According to band alignment in G0W0 (on r2SCAN's bands), the (10-1) surface of α-SrSiO3 (space group C2/c) (against: InP) has an electron injection barrier from InP (G0W0) of 3.28 eV, a hole barrier height Φh from InP (G0W0) of 3.19 eV and a limiting band-offset barrier for carriers from InP (G₀W₀) of 3.19 eV.